Calculations on an O vacancy complexed with a substitutional W impurity at the Hf site (VO–WHf) in hafnium zirconate [Pc, #7] (polar orthorhombic phase, Hf and Zr in alternate (001) planes, charge -1, spin 1/2, on the O site with 1 Hf and 2 Zr at a mean 2.11 Å, about C1 symmetry, nucleus: W with 5 O at 2.02 to 2.28 Å and 1 Zr at 2.81 Å, part of the defect and with the most spin) with r2SCAN on HSE06 geometries (remark: transition-metal guests' couplings missed their lab check; this charge is never the stable one; the ground state is unsure; the orbital term is left out, and may be large; the isotropic part lacks core polarization; in a test radical the isotropic part was over 25% off the all-electron value) yield a dipolar hyperfine constant T(¹⁸³W) (A∥ = A_iso + 2T) of -17.0 MHz.